With DD-PBE0, we obtain for F interstitial in amorphous InGaZnO4 (at a site where it rests at charge -1 as a fluoride ion, with F bonded to Zn at 1.96 Å, Ga at 2.00 Å, Fermi level at the conduction band minimum, against ½F2) (remark: a learned potential made the glass; not checked against measurements; one site in one model) a defect formation energy E^f[X^q] for q = -1 of -3.77 eV.